Calculated properties

MoRu (space group P-6m2, no. 187), uniaxial strain ∥ [11-20]: -2%; MACE-MPA-0 (machine-learned potential); volume: 15 Å³ per atom
AgInSn (space group F-43m, no. 216); PET-MAD-S 1.6 (machine-learned potential); volume: 26 Å³ per atom